{"compound": "orthorhombic tungsten molybdenum vanadium sulfide WMo2VS8", "space_group": "Pmm2", "system": "+4.5% (001) biaxial strain, out-of-plane dimension fixed", "method": "PBE+D3(BJ)", "density of states within about 0.4 eV of the Fermi level [states/eV per atom]": 0.249, "energy relative to the unstrained cell [meV/atom]": 28.32, "mean in-plane stress, positive in tension [GPa]": 5.360}